Computed values

G0W0@ωB97X-D3(BJ)//ωB97X-D3(BJ) run on gaseous Fe(CO)4(N2), name: tetracarbonyl(dinitrogen)iron (remark: not checked against measurements) finished: IE of occupied level 13, numbered from the top with degenerate levels merged = 34.9 eV, IE of occupied level 14, numbered from the top with degenerate levels merged = 35.3 eV
G0W0@ωB97X-D3(BJ)//ωB97X-D3(BJ) run on gaseous WClBr2, name: dibromochlorotungsten (remark: not checked against measurements) finished: IE of occupied level 13, numbered from the top with degenerate levels merged = 25.1 eV
G0W0@ωB97X-D3(BJ)//ωB97X-D3(BJ) run on gaseous Si(nBu)F2, name: butyldifluorosilicon (remark: not checked against measurements) finished: IE of occupied level 13, numbered from the top with degenerate levels merged = 16.1 eV, IE of occupied level 14, numbered from the top with degenerate levels merged = 16.7 eV, IE of occupied level 15, numbered from the top with degenerate levels merged = 16.9 eV, IE of occupied level 16, numbered from the top with degenerate levels merged = 17.1 eV, IE of occupied level 17, numbered from the top with degenerate levels merged = 17.3 eV, IE of occupied level 18, numbered from the top with degenerate levels merged = 18.8 eV
G0W0@ωB97X-D3(BJ)//ωB97X-D3(BJ) run on gaseous Ir(EtCp)(cod), name: (1,5-cyclooctadiene)(ethylcyclopentadienyl)iridium (remark: not checked against measurements) finished: IE of occupied level 13, numbered from the top with degenerate levels merged = 13.2 eV, IE of occupied level 14, numbered from the top with degenerate levels merged = 13.8 eV, IE of occupied level 15, numbered from the top with degenerate levels merged = 14.1 eV, IE of occupied level 16, numbered from the top with degenerate levels merged = 14.6 eV, IE of occupied level 17, numbered from the top with degenerate levels merged = 15.3 eV, IE of occupied level 18, numbered from the top with degenerate levels merged = 16.1 eV